Crystal; Case; Theory; Remark; Result
a free-standing (011) film of 8 cation layers cut from polar orthorhombic (Pca21) HfO2; polar axis c, with 1 × (NH2⁻ added on the positive face and H⁺ added on the negative face) per 37 Å² cell; PBEsol on r²SCAN+rVV10 geometries; "not checked against measurements; rough, as the bare film leaves this phase"; reaction energy ΔE per +/− charge pair deposited on the surfaces of the adsorbate-free slab, with NH₃ as reactant (negative if downhill) -0.373 eV
freestanding (001)-oriented Hf₀.₅Zr₀.₅O₂ thin film 12 cation layers thick, cut from the ferroelectric orthorhombic Pca2_1 phase; c as the polar axis, Hf layers alternating with Zr layers, 26 Å² surface cell with 1 H⁺ bound to the negative side and 1 OH⁻ to the positive side; one-shot HSE06 on r²SCAN+rVV10 orbitals and geometries; "not checked against measurements; rough, as the bare film leaves this phase"; reaction energy ΔE per +/− charge pair deposited on the surfaces of the adsorbate-free slab, with H₂O as reactant (negative if downhill) -0.894 eV
freestanding (011)-oriented ZrO₂ thin film 4 cation layers thick, cut from the ferroelectric orthorhombic Pca2_1 phase; polarization along c, 1 OH⁻ adsorbed on the positive surface and 1 H⁺ on the negative surface per 38 Å² cell; one-shot HSE06 on r²SCAN+rVV10 orbitals and geometries; "not checked against measurements; rough, as the bare film leaves this phase"; reaction energy ΔE per +/− charge pair deposited on the surfaces of the adsorbate-free slab, with H₂O as reactant (negative if downhill) -0.595 eV